Simulation summary

rutile tungsten(IV) oxide [P4_2/mnm, no. 136]
functional: DFT-PBEsol
density of states within about 0.2 eV of the Fermi level: 0.307 states/eV per atom

tetragonal lithium gold antimonide (LiAu2Sb2) [I4/mmm, no. 139]
functional: DFT-PBEsol
density of states within about 0.2 eV of the Fermi level: 0.286 states/eV per atom

orthorhombic potassium sodium iron arsenide (KNaFe4As4) [Cmmm, no. 65], spins ferromagnetic
functional: DFT (LDA)
density of states within about 0.2 eV of the Fermi level: 0.936 states/eV per atom
spin polarisation near the Fermi level: -61.36 %
largest spin moment on one atom: 0.757 μB

hexagonal VSSe [P-6m2, no. 187], +2% biaxial strain in the (0001) plane
functional: PBE+D3(BJ)
density of states within about 0.2 eV of the Fermi level: 0.441 states/eV per atom
spin polarisation near the Fermi level: -40.62 %
largest spin moment on one atom: 0.835 μB
energy relative to the unstrained cell: 7.835 meV/atom
mean in-plane stress, positive in tension: 3.716 GPa

orthorhombic Pt-Zn-Ga compound Pt3Zn3Ga2 [Pmm2, no. 25], on the lattice of Pt3Zn3Sn2
functional: DFT-PBEsol
density of states within about 0.2 eV of the Fermi level: 0.367 states/eV per atom

B2 RuZr [Pm-3m]
functional: DFT-r2SCAN
density of states within about 0.2 eV of the Fermi level: 0.266 states/eV per atom
mean Fermi velocity: 7.262 10⁵ m/s

Cr3Si-type Nb3Si
functional: DFT-PBEsol
density of states within about 0.2 eV of the Fermi level: 1.288 states/eV per atom

cubic Ti-Ni-Au compound TiNi2Au [Fm-3m, no. 225]
functional: DFT-PBEsol
density of states within about 0.2 eV of the Fermi level: 1.022 states/eV per atom
mean Fermi velocity: 3.097 10⁵ m/s

hexagonal molybdenum chromium nitride (Mo3CrN4) [P-6m2, no. 187], +1.6% biaxial strain in the (0001) plane
functional: r2SCAN+SOC
density of states within about 0.2 eV of the Fermi level: 0.531 states/eV per atom
energy relative to the unstrained cell: 10.35 meV/atom
mean in-plane stress, positive in tension: 10.46 GPa

tetragonal zirconium molybdenum nitride (ZrMoN2) [P4/mmm, no. 123]
functional: PW91
density of states within about 0.2 eV of the Fermi level: 0.643 states/eV per atom
mean Fermi velocity: 5.119 10⁵ m/s

La2Au3Sb [Pmm2], +1% biaxial strain in the (001) plane, other dimensions held
functional: DFT-PBE
density of states within about 0.2 eV of the Fermi level: 0.537 states/eV per atom
energy relative to the unstrained cell: 2.385 meV/atom
mean in-plane stress, positive in tension: 1.490 GPa

hcp lanthanum metal, -1.2% uniaxial strain along [11-20]
functional: r2SCAN+D3(BJ)
density of states within about 0.2 eV of the Fermi level: 1.800 states/eV per atom
mean Fermi velocity: 3.685 10⁵ m/s
energy relative to the unstrained cell: 0.678 meV/atom
uniaxial stress, positive in tension: -0.450 GPa

orthorhombic GePbCSn [Pmm2, no. 25]
functional: rSCAN
density of states within about 0.2 eV of the Fermi level: 0.303 states/eV per atom
mean Fermi velocity: 6.853 10⁵ m/s

rhombohedral tantalum niobium carbide (TaNb2C3) [R32, no. 155], -1.5% uniaxial strain along [0001]
functional: SCAN
density of states within about 0.2 eV of the Fermi level: 0.754 states/eV per atom

orthorhombic Mn-Pt-Cu-Ni compound MnPtCuNi5 [Pmmm, no. 47]
functional: DFT-PBEsol
density of states within about 0.2 eV of the Fermi level: 1.350 states/eV per atom
spin polarisation near the Fermi level: -29.95 %
largest spin moment on one atom: 3.216 μB

rhombohedral titanium tungsten nitride (TiWN2) [R-3m, no. 166], at 1.5 GPa
functional: DFT (LDA)
density of states within about 0.2 eV of the Fermi level: 0.521 states/eV per atom
mean Fermi velocity: 6.073 10⁵ m/s